HSE03 run on (112̄0) Al₂PAs surface in R3m, no. 160, 6.0 Å thick film finished: calculated band gap = 0.8 eV
PBE run on cadmium mercury zinc sulfide (CdHgZn₃S₅) in R3m, no. 160, (112̄0) slab, 3.9 Å thick film finished: calculated band gap = 2.7 eV